Computed values

At the rev-vdW-DF2 with HSE06 band edges level, the point defect Ga_{Ge} in orthorhombic germanium selenide (atoms exchanged with reservoirs of the pure elements) (remark: not checked against measurements) shows a defect formation energy at mid-gap of -0.06 eV and a preferred defect charge q with the electron chemical potential at mid-gap of -1 e.

At the HSE06 on r2SCAN geometries level, an O atom (bonded to 2 Ga and 2 Zn; 3.72 Å from the defect) at interstitial H (charge +1; as a hydroxyl; nearest metals Ga at 2.4 Å, Zn at 2.4 Å, In at 3.1 Å, Ga at 3.3 Å and Ga at 3.3 Å) in amorphous InGaZnO4 of low density (5.24 g/cm³) (remark: such values missed their lab check; a learned potential made the glass) shows a ¹⁷O quadrupolar coupling constant C_Q of 3.85 MHz.

At the scalar-relativistic MP2 level, a pair of neutral S and Xe atoms in vacuum (most stable electronic state found, E = 0 for the dissociated atoms) (remark: not checked against measurements) shows an interaction energy ΔE_int at 1.5 Å of 23.02 eV, an interaction energy ΔE_int at 1.6 Å of 14.88 eV, an interaction energy ΔE_int at 1.8 Å of 5.950 eV, an interaction energy ΔE_int at 2 Å of 2.282 eV, an interaction energy ΔE_int at 2.2 Å of 0.982 eV and an interaction energy ΔE_int at 2.4 Å of 0.709 eV.

At the PBE0-D3(BJ)//ωB97X-D3(BJ) level, the gas-phase dissociative electron attachment e⁻ + AlH2(NEtMe) → AlH2 + NEtMe⁻ (remark: not checked against measurements) shows a thermochemical reaction threshold ΔE(0 K) of 3.31 eV.

At the r2SCAN+rVV10 level, a free-standing (011)-oriented film of polar orthorhombic HfO₂ (Pmn21, 8 cation layers thick) (Miller indices based on a 3.4 × 5.1 × 3.8 Å unit cell, unpassivated, surfaces named according to the polarization before relaxation) (remark: not checked against measurements; the film left that phase as it relaxed, and what it became depends on the search; the phase may yet survive in DFT; a lower form may have been missed; the k-mesh can miss a band edge) shows an ionisation potential at the positive polar surface of 6.78 eV, an ionisation energy I of the surface with negative bound charge of 6.78 eV, an E_vac − E_CBM at the positive polar face of 2.60 eV, an electron affinity (negative polarization face) of 2.60 eV and a theoretical band gap Eg (counting any surface states) of 4.19 eV.

According to ωB97X-D3(BJ), gaseous MoF2 (name: molybdenum difluoride) has a zero-point energy of 0.089 eV.

According to rev-vdW-DF2 with HSE06 band edges, the point defect Bᵢ in rhombohedral barium titanate (atoms exchanged with reservoirs of the pure elements) (remark: a lower state may be missing; not checked against measurements) has a defect formation energy at mid-gap of -1.35 eV and a preferred defect charge q with the electron chemical potential at mid-gap of 3 e.

At the B2GP-PLYP-D3(BJ)//ωB97X-D3(BJ) level, gaseous AlMe(OMe)2 (name: dimethoxo(methyl)aluminium) (remark: not checked against measurements; the ion is at best metastable) shows an electron affinity E(optimized neutral) − E(optimized anion) of -0.10 eV and a vertical detachment energy of the anion of 0.87 eV.

At the HSE06 ΔSCF on r2SCAN+rVV10 geometries level, a C atom (bonded to H, 2 C and Hf; one of 5 alike) of intact adsorbed HfCp(NMe2)3 on dehydrated amorphous SiO₂ surface exposing strained silicon atoms and bearing 1.4 free OH groups per square nanometer (0.69 nm⁻² coverage) (remark: not checked against measurements; one small patch, and a learned potential made the glass; the surface is metastable, as it has a lower form; partly dissociated, with a bond stretched by over 18%) shows a C 1s core-level shift (CLS) referenced to the C atom with H, 2 C and Hf neighbors in an isolated HfCp(NMe2)3 molecule of 1.06 eV.

At the r2SCAN meta-GGA level, the (Mg_{Al} + Hᵢ) complex in wurtzite aluminum nitride (charge state 0) (remark: such values missed their lab check, which had only other elements) shows an average change in aluminum 2p binding energy from its perfect-crystal value for 3 atoms 2.1 Å from the defect center (initial-state approximation) of 0.39 eV and an average change in aluminum 2p binding energy from its perfect-crystal value for 3 atoms 3.9 Å from the defect center (initial-state approximation) of 0.16 eV.

At the r2SCAN meta-GGA level, oxygen vacancy (V_O) close to the interface between amorphous Al₂O₃ and amorphous InGaZn₄O₇ (z = 3.7 Å into a-InGaZn₄O₇ (z = 0 at interface 1), bonding neighbors: 1 In, 3 Zn) (remark: one site in one model; not converged with the cell's size; a lower structure may be missing; the same calculation in HSE06 missed its lab check) shows an effective U for charge state +1 of -0.57 eV.

According to HSE06 on r2SCAN geometries, S-doped InAs (F-43m, 6.25% of As sites substituted, 1.1×10²¹ cm⁻³) (ordered doping with neutral centers, lattice parameters constrained to undoped r2SCAN+rVV10 values, excluding spin-orbit coupling) (remark: this method missed its lab check) has a theoretical carrier-induced bandgap shift at matched electron density (undoped host, uniform neutralising background) of -0.055 eV.

According to ωB97X-D3(BJ), gaseous Mo(CO)4(PH3)⁻ (doublet, anion of: tetracarbonyl(phosphine)molybdenum) has a highest spin population of a single coordinated CO from Hirshfeld analysis of 0.23 and a Hirshfeld ρ_spin(PH₃) of 0.10.

According to RPBE//rev-vdW-DF2, the elementary step CH₂C(C)C(C)CH₂O* + O* → CH₂C(C)C(C)CHO* + OH* on Ru(0001) (remark: not checked against measurements) has a ΔrE for separately adsorbed species of 0.45 eV.

At the rev-vdW-DF2 level, the reaction SiF3N(CH3)2* → SiF2N(CH3)2* + F* on Si-terminated CoSi2(111) (remark: this method missed its lab check; the saddle is mainly another motion than the bond's breaking) shows an activation energy from the adsorbed reactant of 0.48 eV and an apparent activation energy relative to the gas-phase reactant of -0.05 eV.

According to LAK on r2SCAN geometries, an O atom (bonded to 3 In; to 4 In without the defect; 3.79 Å from the defect) at interstitial H (charge -1; as a hydroxyl; nearest metals Ga at 2.4 Å, Zn at 2.5 Å, Zn at 2.5 Å, In at 2.5 Å and Zn at 2.6 Å) in amorphous In-Ga-Zn-O (In:Ga:Zn = 2:1:3) (remark: such values missed their lab check; a learned potential made the glass; it may ionize in a larger cell; metals trap two of the electrons, and in HSE06 such forms are almost never as stable as charge +1; includes a lasting rearrangement of the glass) has a ¹⁷O quadrupolar coupling constant C_Q of 3.29 MHz.

According to LAK on r2SCAN geometries, amorphous In-Ga-Zn-O (In:Ga:Zn = 4:2:3) (without defects) (remark: such values missed their lab check; a learned potential made the glass) has a mean size of the quadrupole coupling C_Q of ⁶⁷Zn (highest of 6 quenched samples) of 24.3 MHz, a scatter (1σ) of the mean size of the quadrupole coupling C_Q of ⁶⁷Zn (over 6 quenched samples) of 1.9 MHz, a mean size of the quadrupole coupling C_Q of ⁷¹Ga (mean over 6 quenched samples) of 15.5 MHz, a mean size of the quadrupole coupling C_Q of ⁷¹Ga (lowest of 6 quenched samples) of 13.9 MHz, a mean size of the quadrupole coupling C_Q of ⁷¹Ga (highest of 6 quenched samples) of 17.7 MHz and a scatter (1σ) of the mean size of the quadrupole coupling C_Q of ⁷¹Ga (over 6 quenched samples) of 1.3 MHz.

At the DD-r2SCAN level, the point defect Cu_{Si} in 4H-silicon carbide (P6₃mc) (at a hexagonal (h) Si lattice site, total spin moment 1 μB in the -2 charge state and 0 μB in the -3 charge state) (remark: such values missed their lab check) shows a vertical emission energy for radiative electron capture at charge state -2 of 0.31 eV, an E_opt (vertical), electron photoionization to the conduction band from charge -3 of 0.83 eV, a vertical luminescence energy for valence-band hole capture, initial defect charge -3 of 2.68 eV and a vertical absorption energy for exciting a valence band electron to the defect at charge -2 of 3.19 eV.

According to harmonic transition-state theory on optB88-vdW//rev-vdW-DF2, the dissociation of adsorbed NO into adsorbed N and O on Al/Ir-terminated IrAl(110) (remark: the same calculation in rev-vdW-DF2 missed its lab check on barriers) has a lg(k_fwd/s⁻¹) at 200 °C of 9.1, a lg(k_fwd/s⁻¹) at 300 °C of 9.6, a lg(k_fwd/s⁻¹) at 400 °C of 9.9 and a log10 of the reverse rate coefficient in s⁻¹ per surface site at 300 °C, for unit coverages of the reacting species of -6.8.

At the HSE06 on r2SCAN geometries level, an O atom (bonded to 2 In and 1 Ga at 1.82 to 2.16 Å) in amorphous In-Ga-Zn-O (In:Ga:Zn = 4:1:1) (sample 3, generated by quenching, no defect introduced) (remark: such values missed their lab check; a learned potential made the glass) shows a ¹⁷O quadrupolar coupling constant C_Q of 5.71 MHz.

At the optB88-vdW//r2SCAN+rVV10 level, the reaction [C8H17S]* + MoCl5 → Cl* + [C8H17S]MoCl4 at a full inhibitor layer of 1-octanethiol (bound by OctSH + OH* → C8H17S* + H2O; 4.5 per nm²), less one molecule per cell, on OH-terminated amorphous Al₂O₃ (7.2 OH nm⁻²) (slab cell with a surface area of 1.11 nm²) (remark: not checked against measurements; from a constrained structure, not a true saddle; one patch of a glass that a learned potential made; the slab has a lower form; the true top may be higher) shows an apparent activation energy relative to the separated reactants of -0.66 eV and a barrier height measured from the adsorbed state of 0.66 eV.

At the ωB97M-V//ωB97X-D3(BJ) level, the gas-phase dissociative electron attachment e⁻ + SiMe2Cl2 → SiMe2Cl + Cl⁻ (remark: not checked against measurements) shows a thermochemical reaction threshold ΔE(0 K) of 1.44 eV.

At the r2SCAN ΔSCF on r2SCAN+rVV10 geometries level, a Hf atom (in Br3Hf; bonded to 3 Br, and to 4 N of the surface) of the adsorbed product of the step N-H* + HfBr4 → N-HfBr3* + HBr on (0001) surface of β-Si₃N₄ with NH₂ and NH coverages of 6.0 and 6.0 nm⁻² (0.67 nm⁻² coverage) (remark: not checked against measurements; the product may have lower forms; less sure, as electrons probably drifted into a level that the hole pulls down; less sure for a transition metal in a compound) shows a Hf 4f7/2 XPS peak shift in binding energy, referenced to Hf with 4 bonded Br neighbours in HfBr₄ vapour of -3.61 eV and a Hf 4f7/2 final-state shift (screening part only) vs. Hf bonded to 4 Br in HfBr₄(g) of -1.15 eV.

At the r2SCAN+rVV10//rev-vdW-DF2 level, SiH₂Cl(a) → SiHCl(a) + H(a) on NiSi(111)-Ni/Si (remark: not checked against measurements) shows a ΔrE for separately adsorbed species of -0.61 eV.

At the r2SCAN meta-GGA level, an In atom (bonded to 5 O and 1 H; to 6 O without the defect; 2.19 Å from the defect) at an O vacancy holding one H (charge -1; as H on metal; the missing O was bonded to 2 In and 2 Zn; nearest metals In at 2.2 Å, In at 2.2 Å, Zn at 2.5 Å, Zn at 2.9 Å and Zn at 3.0 Å) in amorphous In-Ga-Zn-O (In:Ga:Zn = 2:1:2) (remark: not checked against measurements; a learned potential made the glass; it may ionize in a larger cell; metals trap two of the electrons, and in HSE06 such forms are almost never as stable as charge +1; includes a lasting rearrangement of the glass; without the cell's charged background, about 0.2 eV higher per unit of positive charge; with the core hole its sign may differ) shows an initial-state In 1s core-level binding energy shift relative to the In average in the defect-free film of -0.16 eV and an In 1s binding energy shift in the initial-state approximation, relative to the same atom without the defect of 0.00 eV.

At the harmonic transition-state theory on rev-vdW-DF2 level, the reaction Si3H8* → SiH3SiH2* + SiH3* on Ru/Si-terminated CsCl-type RuSi(110) (remark: this method missed its lab check on barriers; the barrier may be too low, as DFT didn't follow the whole path; it probably has a faster way to split) shows a common logarithm of the reaction probability per molecule striking the surface from the gas at 300 °C of 0.0.

At the HISS level, the point defect Auᵢ in wurtzite gallium nitride (P6₃mc) (total spin moment of 0 μB in the +1 charge state and 1 μB in the 0 charge state, with a metastable structure in the +1 charge state) (remark: such values missed their lab check) shows a lattice relaxation energy in charge state +1, starting from the relaxed structure of charge state 0 of 0.97 eV, a Huang-Rhys parameter for charge state +1, from the relaxed geometry of charge state 0 of 56, an accepting-mode phonon energy ħΩ for charge state +1, along the +1/0 configuration coordinate of 15 meV, an accepting-mode phonon energy ħΩ for charge state 0, along the +1/0 configuration coordinate of 22 meV and a free-to-bound emission linewidth at 0 K (hole capture in charge state 0) of 0.36 eV.

At the r2SCAN on r2SCAN+rVV10 geometries level, an O atom (in ClMoO2; bonded to Mo, and to Zn of the surface) of the adsorbed product of the step MoO2Cl2 → MoO2Cl* + Cl* on pristine (101̄0)-oriented slab of wurtzite-phase ZnO (0.75 nm⁻² coverage) (remark: the product may have lower forms) shows a ground-state Bader charge of O of -0.91 e.

According to RPBE-D3//r2SCAN+rVV10, clean monoclinic ZrO₂(1̄11) substrate after SiH₂Cl₂ adsorption (coverage 0.75 per nm², reacted: split into SiH2Cl (on O and Zr) and Cl (on Zr), 1 Si-Cl bond opened) (remark: not checked against measurements; other products may be lower) has an energy change on reactive adsorption of the gas-phase molecule (negative if exothermic) of -2.04 eV.

At the ωB97X-D3(BJ) level, gaseous BeBr⁺ (singlet, cation of: beryllium monobromide) shows a Hirshfeld partial charge on beryllium of 0.91 e and a Hirshfeld partial charge on bromine of 0.09 e.

At the r2SCAN-D4//ωB97X-D3(BJ) level, the gas-phase electron-impact dissociative ionization ZrCl₃Br + e⁻ → Br⁺ + ZrCl₃ + 2e⁻ (remark: not checked against measurements) shows a thermochemical reaction threshold ΔE(0 K) of 16.11 eV.

At the r2SCAN-D4//ωB97X-D3(BJ) level, the gas-phase dissociative electron attachment e⁻ + AsMe2(NCO) → AsMe2⁻ + NCO (remark: not checked against measurements) shows a thermochemical reaction threshold ΔE(0 K) of 2.80 eV.